{"formula": "Cd4Pd2GaAl", "sg": "P-6m2", "case": "on the lattice of Mg4Pd2GaAl", "xc": "DFT (PBEsol)", "density of states within about 0.2 eV of the Fermi level [states/eV per atom]": 0.225}
{"formula": "HfRhGa", "sg": "P-62m", "xc": "optB88-vdW", "remark": "doubtful", "density of states within about 0.2 eV of the Fermi level [states/eV per atom]": 0.612}
{"formula": "Co4Cu", "sg": "R-3m", "xc": "r2SCAN meta-GGA", "density of states within about 0.2 eV of the Fermi level [states/eV per atom]": 0.667, "spin polarisation near the Fermi level [%]": -61.10, "largest spin moment on one atom [μB]": 1.903}
{"formula": "Ti-Ta-Al compound Ti₄TaAl₅", "sg": "#123", "xc": "DFT (PBEsol)", "density of states within about 0.2 eV of the Fermi level [states/eV per atom]": 0.807}
{"formula": "Ti₂W₂Co₂NiPt", "sg": "#65", "case": "-0.5% biaxial strain in the (001) plane", "xc": "mBEEF", "density of states within about 0.2 eV of the Fermi level [states/eV per atom]": 0.878}
{"formula": "ScCoTiSi2", "sg": "C2/m", "case": "+3% biaxial strain in the (100) plane, other dimensions held", "xc": "SCAN+rVV10", "density of states within about 0.2 eV of the Fermi level [states/eV per atom]": 0.583}
{"formula": "platinum nickel germanide (PtNi₃Ge₂)", "sg": "#99", "xc": "HSE06 hybrid DFT", "density of states within about 0.2 eV of the Fermi level [states/eV per atom]": 0.133}
{"formula": "aluminum gold boride (AlAuB₄)", "sg": "#191", "case": "at 6 GPa", "xc": "DFT-LDA", "density of states within about 0.2 eV of the Fermi level [states/eV per atom]": 0.143}
{"formula": "V-Cr compound VCr₇", "sg": "#123", "xc": "HSE06 hybrid DFT", "density of states within about 0.2 eV of the Fermi level [states/eV per atom]": 0.460}
{"formula": "calcium silver germanide (CaAg₂Ge₂)", "sg": "#139", "case": "+4.5% biaxial strain in the (001) plane", "xc": "r2SCAN meta-GGA", "density of states within about 0.2 eV of the Fermi level [states/eV per atom]": 0.303, "energy relative to the unstrained cell [meV/atom]": 22.49, "mean in-plane stress, positive in tension [GPa]": 3.680}
{"formula": "Ru-Mo compound RuMo₃", "sg": "#11", "xc": "DFT (PBEsol)", "density of states within about 0.2 eV of the Fermi level [states/eV per atom]": 0.936}
{"formula": "Mn2Mo", "sg": "C2/m", "xc": "DFT (PBEsol)", "density of states within about 0.2 eV of the Fermi level [states/eV per atom]": 1.447, "spin polarisation near the Fermi level [%]": 56.83, "shear modulus (Hill average) [GPa]": 71.22, "Young's modulus (Hill average) [GPa]": 195.2, "largest spin moment on one atom [μB]": 1.637, "Poisson's ratio (Hill average)": 0.370}